Within r2SCAN+SOC, the neutral Ga vacancy in GaMgZn [No. 12] (24-atom cell) (remark: doubtful: a label or description may not fit the structure that was computed) is found to have a DOS within ~0.4 eV of EF of 0.283 states/eV per atom. The (110) surface of PdNiZnIn [F-43m] (10.9 Å film) was studied in r2SCAN, where its surface energy per unit area equals 1.14 J/m^2.